PBE0-D3(BJ)//ωB97X-D3(BJ) run on the gas-phase dissociative electron attachment e⁻ + Si(CH2Ph)Cl3 → Si(CH2Ph)Cl2 + Cl⁻ (remark: not checked against measurements) finished: thermochemical threshold at 0 K = 1.14 eV
PBE0-D3(BJ)//ωB97X-D3(BJ) run on ionizing electron–TaF(NH2) collision producing TaF + NH2⁺ + 2e in the gas phase (remark: not checked against measurements; a ground state's spin is unsure) finished: thermochemical threshold at 0 K = 15.64 eV
r²SCAN-D4//ωB97X-D3(BJ) run on electron-induced dipolar dissociation of gaseous GaFI2 into I⁻ and GaFI⁺ (remark: not checked against measurements) finished: thermochemical threshold at 0 K = 8.04 eV
r²SCAN-D4//ωB97X-D3(BJ) run on gas-phase dissociative electron attachment e⁻ + MoCpCl2 → MoCpCl⁻ + Cl (remark: not checked against measurements) finished: thermochemical threshold at 0 K = 3.29 eV
r²SCAN-D4//ωB97X-D3(BJ) run on electron-attachment-induced cleavage of vapor-phase HOF into neutral OH and the atomic fluorine anion (remark: not checked against measurements) finished: thermochemical threshold at 0 K = -1.29 eV
B2GP-PLYP-D3(BJ)//ωB97X-D3(BJ) run on gas-phase dissociative ionization e⁻ + MoCpCl(CO)2 → MoCl(CO)2 + Cp⁺ + 2 e⁻ (remark: not checked against measurements; a ground state's spin is unsure) finished: thermochemical threshold at 0 K = 12.63 eV
r²SCAN-D4//ωB97X-D3(BJ) run on the gas-phase dissociative electron attachment e⁻ + SnBrI3 → SnI3⁻ + Br (remark: not checked against measurements) finished: thermochemical threshold at 0 K = -0.97 eV
PBE0-D3(BJ)//ωB97X-D3(BJ) run on the gas-phase dissociative ionization e⁻ + PdI2 → PdI⁺ + I + 2 e⁻ (remark: not checked against measurements; includes a large, rough spin-orbit shift; a ground state's spin is unsure) finished: thermochemical threshold at 0 K = 10.29 eV
r²SCAN-D4//ωB97X-D3(BJ) run on gas-phase dissociative electron attachment e⁻ + Si(O)MeF → SiOF⁻ + CH3 (remark: not checked against measurements) finished: thermochemical threshold at 0 K = 0.80 eV
PBE0-D3(BJ)//ωB97X-D3(BJ) run on the gas-phase dissociative electron attachment e⁻ + TiCl3(SMe) → TiCl3 + SMe⁻ (remark: not checked against measurements) finished: thermochemical threshold at 0 K = 0.93 eV
r²SCAN-D4//ωB97X-D3(BJ) run on gas-phase electron-impact dissociative ionization e + SiBr2I2 → SiBr2I⁺ + I + 2e (remark: not checked against measurements) finished: thermochemical threshold at 0 K = 10.32 eV
ωB97M-V//ωB97X-D3(BJ) run on gas-phase dissociative electron attachment e⁻ + NtBu → (CH3)2CN⁻ + CH3, parent molecule: tert-butylnitrene (remark: not checked against measurements) finished: thermochemical threshold at 0 K = 0.30 eV
CCSD(T)//ωB97X-D3(BJ) run on the gas-phase dissociative ionization e⁻ + AlHCl → AlCl⁺ + H + 2 e⁻ (remark: not checked against measurements) finished: thermochemical threshold at 0 K = 10.73 eV
ωB97M-V//ωB97X-D3(BJ) run on reaction SiH(OH)3(g) + e⁻ → SiH(OH)2(g) + OH⁻(g) (remark: not checked against measurements) finished: thermochemical threshold at 0 K = 4.11 eV
ωB97M-V//ωB97X-D3(BJ) run on gas-phase dissociative ionization e⁻ + GeEtCl3 → GeCl3⁺ + C2H5 + 2 e⁻ (remark: not checked against measurements) finished: thermochemical threshold at 0 K = 11.72 eV
ωB97M-V//ωB97X-D3(BJ) run on gas-phase negative ion formation via e⁻ + SnH3I → SnH3⁻ + I (remark: not checked against measurements) finished: thermochemical threshold at 0 K = 0.83 eV
PBE0-D3(BJ)//ωB97X-D3(BJ) run on gas-phase negative ion formation via e⁻ + SiOClBr → SiOCl⁻ + Br (remark: not checked against measurements) finished: thermochemical threshold at 0 K = 0.56 eV
PBE0-D3(BJ)//ωB97X-D3(BJ) run on gas-phase dissociative ionization e⁻ + Mo(NtBu)2Br2 → Mo(NtBu)2Br + Br⁺ + 2 e⁻ (remark: not checked against measurements) finished: thermochemical threshold at 0 K = 15.40 eV
ωB97M-V//ωB97X-D3(BJ) run on the gas-phase dissociative ionization e⁻ + GaH(NH2)2 → Ga(NH2)2⁺ + H + 2 e⁻ (remark: not checked against measurements) finished: thermochemical threshold at 0 K = 10.13 eV
B2GP-PLYP-D3(BJ)//ωB97X-D3(BJ) run on the gas-phase dissociative ionization e⁻ + CHClI → CHI + Cl⁺ + 2 e⁻ (remark: not checked against measurements; a ground state's spin is unsure) finished: thermochemical threshold at 0 K = 16.62 eV
ωB97M-V//ωB97X-D3(BJ) run on electron-attachment-induced cleavage of vapor-phase RuCl(NH2) into neutral Ru(NH2) and the atomic chlorine anion (remark: not checked against measurements) finished: thermochemical threshold at 0 K = 0.45 eV
PBE0-D3(BJ)//ωB97X-D3(BJ) run on gas-phase dissociative ionization e⁻ + HfCpMe3 → HfMe3 + Cp⁺ + 2 e⁻ (remark: not checked against measurements) finished: thermochemical threshold at 0 K = 12.82 eV
PBE0-D3(BJ)//ωB97X-D3(BJ) run on the gas-phase dissociative electron attachment e⁻ + MnCp2 → MnCp + Cp⁻ (remark: not checked against measurements; a ground state's spin is unsure) finished: thermochemical threshold at 0 K = 0.77 eV
r²SCAN-D4//ωB97X-D3(BJ) run on gas-phase dissociative ionization e⁻ + SeMe(SH) → Se(SH) + CH3⁺ + 2 e⁻ (remark: not checked against measurements) finished: thermochemical threshold at 0 K = 12.29 eV
ωB97M-V//ωB97X-D3(BJ) run on the gas-phase dissociative electron attachment e⁻ + Zr(GeH3)Cl3 → Zr(GeH3)Cl2 + Cl⁻ (remark: not checked against measurements) finished: thermochemical threshold at 0 K = 1.48 eV
ωB97M-V//ωB97X-D3(BJ) run on the gas-phase dissociative electron attachment e⁻ + WMe6 → WMe5⁻ + CH3 (remark: not checked against measurements) finished: thermochemical threshold at 0 K = 0.48 eV
B2GP-PLYP-D3(BJ)//ωB97X-D3(BJ) run on gas-phase ion-pair formation e⁻ + Hf(NMe2)3(NEtMe) → Hf(NMe2)3⁺ + NEtMe⁻ + e⁻ (remark: not checked against measurements) finished: thermochemical threshold at 0 K = 8.80 eV
PBE0-D3(BJ)//ωB97X-D3(BJ) run on electron-attachment-induced cleavage of vapor-phase SiHBrI2 into neutral SiBrI2 and the atomic hydrogen anion (remark: not checked against measurements) finished: thermochemical threshold at 0 K = 2.80 eV
PBE0-D3(BJ)//ωB97X-D3(BJ) run on gas-phase dissociative ionization e⁻ + ZnCl(OEt) → Zn(OEt)⁺ + Cl + 2 e⁻ (remark: not checked against measurements) finished: thermochemical threshold at 0 K = 12.58 eV
ωB97M-V//ωB97X-D3(BJ) run on gas-phase dissociative ionization e⁻ + AlMe3(NH3) → AlMe2(NH3) + CH3⁺ + 2 e⁻ (remark: not checked against measurements) finished: thermochemical threshold at 0 K = 13.53 eV
PBE0-D3(BJ)//ωB97X-D3(BJ) run on the gas-phase dissociative electron attachment e⁻ + [Cu(iPr-amd)]2 → Cu(iPr-amd)⁻ (rearranged) + Cu(iPr-amd), iPr-amd: N,N'-diisopropylacetamidinato (remark: not checked against measurements) finished: thermochemical threshold at 0 K = 3.39 eV
ωB97M-V//ωB97X-D3(BJ) run on gas-phase dissociative ionization e⁻ + Zn(allyl)Cl → Zn(allyl)⁺ + Cl + 2 e⁻ (remark: not checked against measurements) finished: thermochemical threshold at 0 K = 11.58 eV